Computed values

r²SCAN+rVV10 run on perovskite CaTiO3 with 2 La for Ca and 2 Al for Ti in 8 formula units, one quasi-random cell, stress-free, space group P1, pseudocubic axes a ≤ b ≤ c (remark: not checked against measurements; the perovskite cell's tilts and polarity may come from its cation order; the cell is polar, so this may be a frozen ferroelectric's response; includes local shifts around the defects) finished: ionic polarization calculated from formal charges = 5.6 μC/cm2
r²SCAN run on a-InGaZnO (In:Ga:Zn = 5:1:3), Zn atom (neighbours O at 1.95, 1.96 and 1.97 Å; nearest metal Zn at 2.69 Å; 1.88 Å from the defect) with the most spin in its sphere at an O vacancy (charge +1; the missing O was bonded to 3 In and 1 Zn; nearest metals Zn at 1.9 Å, In at 2.1 Å, In at 2.2 Å, In at 2.8 Å and Zn at 3.0 Å) (remark: a learned potential made the glass; it may ionize in a larger cell; this form is never the stable one in HSE06) finished: s-projected atomic spin population (PAW sphere) = 0.054 electrons, atomic p spin population (PAW sphere) = 0.045 electrons, l = 2 spin population in the atom's PAW augmentation sphere = 0.003 electrons